First-principles data

| Formula | Symmetry | Functional | Dominant Raman mode frequency [cm⁻¹] | Percentage of the total Raman spectral area in the strongest line | Scattering efficiency per unit path length and solid angle of the strongest Raman peak [×10⁻⁹ per cm per sr] | Raman scattering efficiency integrated over the whole spectrum [×10⁻⁹ per cm per sr] | Average ion-clamped dielectric constant |
|---|---|---|---|---|---|---|---|
| PRhS | #29 | r2SCAN | 434 | 35 | 3800 | 11000 | 15.19 |
| Ca3O8Ta2 | #88 | r2SCAN | 804 | 21 | 150 | 740 | 3.88 |
| Al3O6Y | #15 | r2SCAN | 151 | 13 | 11 | 83 | 3.26 |
| CaN8Si6 | #44 | r2SCAN | 123 | 27 | 49 | 180 | 4.26 |